r2SCAN+SOC predicts that a neutral Ga antisite on the Sr site (Ga_Sr) in Ga2AuRhSr [P4/nmm, tetragonal] (supercell of 30 atoms) has a N(E) within ~0.4 eV of E_F of 0.399 states/eV per atom.
r2SCAN gives a Nb-on-Pt substitution (Nb_Pt) (site 5 of 5) in Pt5Se9Te [P1, triclinic] (1 of 10 replaced) a N(E) within ~0.4 eV of E_F of 0.286 states/eV per atom.
HSE06 predicts that the neutral Zn vacancy (V_Zn) in ZnPd6Ta [P4/mmm, tetragonal] (supercell of 32 atoms) has a N(E) within ~0.4 eV of E_F of 0.408 states/eV per atom.
r2SCAN gives InCaB2O6 [R-3, rhombohedral] a N(E) within ~0.4 eV of E_F of 0.443 states/eV per atom.